First-principles data

Calculations on vacancy-ordered double perovskite Rb2SnBr6 ((001) plane strained biaxially by +0.75%) with PBE0@PBE yield a computed bandgap energy of 3.05 eV.
Calculations on W4Mo2C3Si3 (P3m1) with HSE yield a computed bandgap energy of 0.00 eV.
Calculations on YPd3P (I4mm, No. 107) with PET-OMAD-S (machine-learned potential) yield a formation energy from the elements of -0.90 eV/atom.
Calculations on Sr2CaZr3N6 (C2/m, No. 12) with vdW-DF2 yield an orientationally averaged effective hole mass (harmonic average) of 0.435 m₀ and an energy relative to the composition-weighted average of CaZrN2 and SrZrN2 in their R-3m forms of 12.05 meV/atom.
Calculations on W3Ta8Mo (Immm, No. 71) (at p = 4 GPa) with r2SCAN+SOC yield a DOS near E_F (about ±0.4 eV) of 0.921 states/eV per atom.
Calculations on Th3S3H3IBr2 (Cm, No. 8) with HSE06+D3(BJ) (remark: doubtful) yield an orientationally averaged effective hole mass (harmonic average) of 0.914 m₀.
Calculations on Cs3F2Br (P-3m1, No. 164) with PBEsol+D3 yield a volume per atom of 30.7 Å³ per atom.
Calculations on K2AgF5 (P4/mmm, No. 123) with GGA-PBEsol yield a maximum zone-centre vibrational frequency of the computational cell of 516.6 1/cm.